Computed values

Formula & System & Functional & Remark & 0/-2 transition energy with respect to the valence-band top of monoclinic HfO$_2$ [eV] \\
\hline
Si on Hf's site near the interface of monoclinic HfO2(001) on amorphous SiO2 & 1.3 Å into the monoclinic HfO2 from interface 1, at a site bonded to 7 O & HISS & one site in one model; the same calculation in HSE06 missed its lab check & 5.86 \\